Calculated properties

SrCd2F6 (P-31m) by GGA-PBEsol -> static relative permittivity 7.7
Zn4InGaO7 (P63/mmc, hexagonal), +1.2% biaxial strain parallel to (0001) by r²SCAN -> static relative permittivity 10.5
magnesium hafnate (R-3, rhombohedral), at the lattice parameters of CdHfO3 by r²SCAN+D3(BJ) -> static relative permittivity 23.7
KNa2SbS2Se2 (Fmm2, orthorhombic) by r²SCAN+D3(BJ)-ATM -> static relative permittivity 8.7
MgBeSe2 (Cm, monoclinic) by GGA-PBEsol -> static relative permittivity 8.1
zinc sulfide (P3m1, trigonal), -1% biaxial strain parallel to (11-20) by GGA-PBEsol -> static relative permittivity 8.8; vs experiment: unstrained ZnS (phase not stated): static permittivity = 8.3 (bulk value)
beryllium telluride (P42/mnm, tetragonal), uniaxial strain ε = +1% along [110] by r²SCAN+D4 -> static relative permittivity 7.9
GaAlS2Se (Cm), -0.5% biaxial strain in the (100) plane by r²SCAN -> static relative permittivity 8.4